Computed values

ScInN2 in C2/m (+2.4% uniaxial strain along [001], other dimensions held) was studied in r²SCAN, where its mean distance to the nearest neighbour equals 2.284 Å, its shortest distance from N to its first shell of neighbours equals 2.257 Å and its longest distance from N to its first shell of neighbours equals 2.393 Å.